Q: What does GGA-PBEsol give for a (1 0 1)-oriented LaPd4Sn2 surface (space group I4/mcm) (5.8 Å slab)?
A: The work function Φ is 4.01 eV.

Task: estimate the rMS-RPBEl result for a (0 0 1)-oriented Al2AuZr surface (space group Cmcm) (13.4 Å slab).
Answer: work function Φ 4.15 eV

Task: estimate the GGA-PBEsol result for a neutral Cu antisite on the Pd site (site 1 of 2) in CuGaPd6 (space group P4/mmm) (supercell of 32 atoms).
Answer: density of states N(E) averaged over approximately EF ± 0.4 eV 0.874 states/eV per atom

Q: What does r²SCAN give for a neutral Ru antisite on the W site in Mo2Ru5W (space group Fmm2) (supercell of 32 atoms)?
A: The density of states N(E) averaged over approximately EF ± 0.4 eV is 0.845 states/eV per atom.

Task: estimate the HSE result for a (11-20)-oriented As2HfMg surface (space group R-3m) (5.7 Å slab).
Answer: density of states N(E) averaged over approximately EF ± 0.2 eV 0.300 states/eV per atom

Q: What does r²SCAN+rVV10 give for a (11-20)-oriented AlCu2Sc4Zn surface (space group R-3m) (9.3 Å slab)?
A: The E_surf is 1.55 J m⁻².

Q: What does SG4 give for BaNiF6 (space group R-3m)?
A: The calculated minimum direct band gap is 1.561 eV.

Task: estimate the GGA-PBEsol result for a (11-20)-oriented Al4Co2Ni surface (space group R3m) (5.4 Å slab).
Answer: magnetization M 0.19 μB per atom